Formula & Symmetry & Method & Density of states within about 0.2 eV of the Fermi energy [states/eV per atom] \\
\hline
Sn4AuCo & #123 & rMS-RPBEl & 0.485 \\
ordered Mo0.5W0.5Au4 & #65 & r2SCAN+rVV10 & 0.452 \\